| formula | symmetry | case | method | remark | result |
|---|---|---|---|---|---|
| amorphous In-Ga oxide (In:Ga = 1:1) | - | O atom (of a hydroxyl; neighbours In at 2.13 Å (which has 6 O), In at 2.13 Å (5 O); H at 0.982 Å; 0.98 Å from the defect) at interstitial H (charge +1; as a hydroxyl; nearest metals Ga at 2.4 Å, In at 2.7 Å, In at 2.8 Å, Ga at 3.1 Å and Ga at 3.3 Å), 1 eV broadening, energy scale calibrated to ZnO's measured peak | r2SCAN with half a core hole | not checked against measurements; a learned potential made the glass | O K-edge absorption cross section at the 1st of 3 peaks 0.65 Mb; O K-edge absorption cross section at the 2nd of 3 peaks 0.87 Mb; oxygen K-edge X-ray absorption cross section at peak 3 of 3 1.39 Mb |
| ZnSe | No. 216 | (111) coherent twin boundary, rotation twin, 3% tensile strain normal to the plane, including the work done against that constant stress | LDA on r2SCAN geometries | not checked against measurements | fault energy per unit area 7.7 mJ/m² |
| TaB2 | P6/mmm | Co migration by the vacancy mechanism, on Ta's site, paired with a vacancy of Ta | PBEsol on r2SCAN geometries | the same calculation in r2SCAN missed its lab check; an upper bound | activation energy for diffusion with a frozen-in vacancy concentration 5.06 eV |
| gas-phase reaction Si(NCO)4 + HF → SiF(NCO)3 + HNCO | - | - | ωB97M(2)//PBE0-D3(BJ) | not checked against measurements | ΔrH(298 K) -47.7 kJ/mol |
| free-standing (110) film of 5 cation layers cut from zinc blende (F-43m) ZnO | - | Miller indices referred to a 4.5 × 4.5 × 4.5 Å cell, clean surface | r2SCAN+rVV10 | not checked against measurements | γ_surf (mean of both faces) 1.34 J m⁻²; formation energy E_f with respect to bulk wurtzite (P63mc) 506.2 meV per cation; energy of the crystal that it was cut from relative to the bulk wurtzite (P63mc) phase 17.1 meV per cation; absolute vacuum-level difference between the two surfaces 0.00 eV |
| a 4-atom Pd cluster on monolayer MoS2 | - | lowest heaped or upright form | r2SCAN+rVV10 | - | shortest Pd-Pd distance in the cluster 2.62 Å; closest contact with a surface S atom 2.25 Å; Bader net charge on the supported cluster (positive = electron-deficient) 0.38 e; sum of the Hirshfeld spin moments of the cluster atoms 0.0 μB; E_adh, frozen free-cluster reference (positive = bound) 4.58 eV |
| hydrogenated amorphous silicon, with 10% H (modelled as H12Si108) | - | reaction Si-Si + NH3 → Si-NH2 + H-Si of one molecule with one Si-Si bond, at one 2.37 Å bond picked as typical, with the attacked Si bonded to 4 Si, and the leaving Si to 4 Si at angles of 90°, 96° and 116° to the bond | r2SCAN on r2SCAN+rVV10 geometries | barely checked against measurements; a learned potential made the glass; other bonds change too; probably about 0.2 eV too low, to judge by coupled cluster on molecules; the highest of 2 saddles; includes the molecule's move from another atom, where it may react more easily | ETS − E(lowest state of the molecule beside the bond) 0.81 eV |
| MoSi2 | No. 139 | point defect P_i | LAK + defect scattering theory | not checked against measurements; only the initial slope, as a whole at.% may add far less; may not be converged with the cell's size | Tr(Δρ0)/(3c) (c → 0) 496 μΩ cm per at.% |
| C2H4(a) → 2 CH2(a) over the Al/Ni-terminated NiAl(110) facet | - | - | harmonic transition-state theory on optB88-vdW//rev-vdW-DF2 | the same calculation in rev-vdW-DF2 missed its lab check on barriers | log10 kf(200 °C) in s⁻¹ -0.6; log10 kf(300 °C) in s⁻¹ 1.7; log10 kf(400 °C) in s⁻¹ 3.3; log10 kb (s⁻¹ per site, unit coverages) at 300 °C 10.2; log10 of the reaction probability per gas-surface collision at 300 °C -10.9 |
| diamond cubic Si | No. 227 | Sn_Si-V_Si complex, charge 0, spin 1, about D3d symmetry, nucleus: Sn with 6 Si at 2.86 Å, part of the defect, 2.86 Å from the atom with the most spin | PBEsol on HSE06 geometries | the ground state is unsure; the isotropic part lacks core polarization | ¹¹⁹Sn isotropic hyperfine parameter 176 MHz; anisotropic part (A∥ − a)/2 of the ¹¹⁹Sn hyperfine interaction -2.87 MHz |
| SiBrCl3* → SiBrCl2* + Cl* on the Sc/Si-terminated ScSi(010) surface (lattice constants c < a < b) | - | - | harmonic transition-state theory on rev-vdW-DF2 | this method missed its lab check on barriers; the program warned about an electronic state; it probably has a faster way to split; no saddle, as the path falls straight to the products; a reactant or product has no intact minimum | log10 kb (s⁻¹ per site, unit coverages) at 300 °C -21.7 |
| amorphous mixed oxide of indium, gallium and zinc in the atomic proportions 1:3:2 | - | Ga atom (bonded to 4 O; 2.86 Å from the defect) at interstitial H (charge -1; as a hydroxyl; nearest metals Ga at 2.4 Å, Zn at 2.7 Å, Ga at 2.9 Å, In at 3.1 Å and In at 3.2 Å) | HSE06 on r2SCAN geometries | such values missed their lab check; a learned potential made the glass; metals trap two of the electrons, and in HSE06 such forms are almost never as stable as charge +1; includes a lasting rearrangement of the glass | ⁷¹Ga quadrupolar coupling constant C_Q -17.3 MHz |